Calculated properties

Calculations on gaseous Cr(CO)5(SMe2) (name: pentacarbonyl(dimethyl sulfide)chromium) with ωB97M-V//ωB97X-D3(BJ) yield a chromium 3d content of the orbital vacated by vertical electron removal of 69 %, an oxygen 2p content of the orbital vacated by vertical electron removal of 15 %, a carbon 2p content of the orbital vacated by vertical electron removal of 11 % and a √⟨r²⟩ of the orbital emptied upon vertical ionization of 1.7 Å.
Calculations on gaseous Cr(C6H6)(CO)3 (name: (benzene)tricarbonylchromium) with ωB97M-V//ωB97X-D3(BJ) yield a chromium 3d content of the orbital vacated by vertical electron removal of 62 %, a carbon 2p content of the orbital vacated by vertical electron removal of 24 %, an oxygen 2p content of the orbital vacated by vertical electron removal of 13 % and a √⟨r²⟩ of the orbital emptied upon vertical ionization of 1.7 Å.